Simulation summary

We ran Stillinger-Weber (force field) on ordered Hg₀.₅Zn₀.₅Te (R3m) (+1.2% (112̄0) biaxial strain) and found that its lowest q = 0 optical phonon frequency ν_opt (minus sign if imaginary) is 45.50 cm⁻¹.

When MoReSe4 (P-6m2) (at 3 GPa) is calculated with PBE+D3(BJ), the DOS within ~0.2 eV of E_F is 0.496 states/eV per atom.